Crystal & Space group & System & Method & Result \\
\hline
monoclinic GaAl3InBAs6 & Cm & - & DFT (PBEsol) & volume 21.9 Å³/atom \\
monoclinic HfSn2PtS8 & C2/m & (100) in-plane biaxial strain of +1.5% & DFT-LDA & computed smallest direct gap 0.761 eV \\
rhombohedral ordered Sc0.5Al0.5N & R3m & biaxially strained by -3% in the (11-20) plane, cell otherwise fixed & LAK & computed band gap 3.62 eV \\
trigonal ordered Cd0.75Mg0.25S0.5Se0.5 & P3m1 & - & r2SCAN meta-GGA & hole mass (harmonic mean over directions) 0.451 m_e \\